[r²SCAN] Li2PdAu (I4/mmm): formation energy = -0.5 eV per atom
[r2SCAN+rVV10] Ba2MgF6 (I4/mmm): magnetic moment per atom = 0.0 Bohr magnetons per atom
[r²SCAN] Tl8Se7 (Fm-3m): formation energy = -0.3 eV per atom
[r²SCAN] CaMgSn (Pnma): plasmonic figure of merit −ε′/ε″ at 300 nm = 0.62, reflectivity at 300 nm = 54 %, daylight transmittance at a film thickness of 10 nm = 12 %, ΔR between polarizations at 300 nm = 8 points
[PBEsol] NiCu4Al2 (R-3m), wavelength: 800, thickness: 10: yellowness (b*) = 7, CIELAB chroma = 12, solar absorptivity of a planar surface = 30 %, daylight transmittance at a film thickness of 10 nm = 44 %, width of the photon-energy range with indefinite permittivity = 0.00 eV, ΔR between polarizations at 800 nm = 6 points
[rev-vdW-DF2] InGa2Se3 (C2/m): magnetic moment per atom = 0.0 Bohr magnetons per atom
[r2SCAN+rVV10] KYTe2 (R-3m): dn_avg/dP = 25.71 10⁻³ per GPa, maximum stress-optic coefficient = 10.3 per TPa, highest AO figure of merit for longitudinal acoustic waves = 18.44 10⁻¹⁵ s³/kg, maximum Brillouin figure of merit n⁷p²/(ρv) = 614.4 10⁻⁹ m² s/kg
[r²SCAN] GeBrCl (Pnma): high-frequency dielectric constant = 4.72
[r²SCAN] Ra2AcTaO6 (C2/m): magnetic moment per atom = 0.0 Bohr magnetons per atom
[PBEsol] MgZr2RuH4 (P4/mmm): crystal density = 6.04 g cm⁻³, electronic DOS g(EF) = 0.12 per eV per atom
[phonons alone in r2SCAN, at 300 K] NbGaGe (Fdd2): electron mean free path λ at room temperature (r2SCAN) = 9.0 nm
[PBEsol] TlPb3Se3S (Pm-3m): logarithmic average phonon frequency ω_log = 7.2 meV, clean-limit London penetration depth = 122 nm, superconducting coherence length in the clean limit = 63 nm, superconducting gap anisotropy on the Fermi surface = 112 %, product λ⟨ω²⟩ of EPC constant and mean square phonon frequency = 67 meV²